Calculated properties

At the GGA-PBEsol level, MnMo3P4 in P-6m2 shows a density of states within about 0.2 eV of the Fermi energy of 0.499 states/eV per atom, a spin polarisation of the electronic states near the Fermi level of 0.66 % and a maximum local spin moment of 0.630 μ_B.